We ran RPBE ΔSCF on r2SCAN+rVV10 geometries on a surface W atom (bonded to 10 W, and to F of the adsorbate; level with the adsorbate-free surface's top heavy atom; one of 4 alike) beside reacted XeF2 (split into Xe (on W) and 2 × F (on W)) on bare W(110) (coverage 0.88 per nm²) (remark: its lab check passed, but had no case like this; other products may be lower) and found that its core-level W 4f7/2 binding energy (from the Fermi level, calibrated to one measured line) is 31.40 eV and its core-level W 4f7/2 binding-energy shift (relative to the substrate's own line) is 0.01 eV.